Computed values

At the DFT (r2SCAN) level, Ga2Mn5V in I4/mmm, #139 shows a Ga 4p PDOS per atom integrated over occupied states of 2.8 and a gallium 4p band centre (filled states only, Fermi level at zero) of -3.67 eV.

According to DFT (r2SCAN), GaBiTeO6 in P-31c, #163 has a Ga 4p PDOS per atom integrated over occupied states of 0.7, a centroid of the occupied Ga 4p PDOS (E_VBM = 0) of -4.43 eV, a Te 5s PDOS per atom integrated over occupied states of 0.7, a centroid of the occupied Te 5s PDOS (E_VBM = 0) of -10.03 eV, a Te 5p PDOS per atom integrated over occupied states of 1.3 and a centroid of the occupied Te 5p PDOS (E_VBM = 0) of -5.87 eV.

At the r2SCAN+rVV10 level, C16H16N2O10Zn in P1 shows a C 2p PDOS per atom integrated over occupied states of 2.6, a centroid of the occupied C 2p PDOS (E_VBM = 0) of -5.04 eV, an O 2p PDOS per atom integrated over occupied states of 4.8 and a centroid of the occupied O 2p PDOS (E_VBM = 0) of -2.61 eV.

According to DFT (r2SCAN), Ga4Ag2Y3 in C2/m, #12 has a Ga 4p PDOS per atom integrated over occupied states of 2.4 and a gallium 4p band centre (filled states only, Fermi level at zero) of -2.70 eV.

According to r2SCAN+rVV10, Sb4Te2S in R-3m, #166 has a Sb 5s PDOS per atom integrated over occupied states of 1.9, an antimony 5s band centre (filled states only, Fermi level at zero) of -9.34 eV, a Sb 5p PDOS per atom integrated over occupied states of 2.9, an antimony 5p band centre (filled states only, Fermi level at zero) of -3.87 eV, a Te 5s PDOS per atom integrated over occupied states of 1.9 and a tellurium 5s band centre (filled states only, Fermi level at zero) of -11.82 eV.

At the DFT (r2SCAN) level, Ti2GeN in R-3m shows a N 2p PDOS per atom integrated over occupied states of 4.1 and a nitrogen 2p band centre (filled states only, Fermi level at zero) of -5.82 eV.

At the DFT (r2SCAN) level, Bi2Sc2Na2O in I4/mmm, #139 shows an O 2p PDOS per atom integrated over occupied states of 5.0 and an oxygen 2p band centre (filled states only, Fermi level at zero) of -5.02 eV.

At the DFT (r2SCAN) level, lead chromate (PbCrO4) in P21/c, #14 shows an O 2p PDOS per atom integrated over occupied states of 4.7 and a centroid of the occupied O 2p PDOS (E_VBM = 0) of -2.49 eV.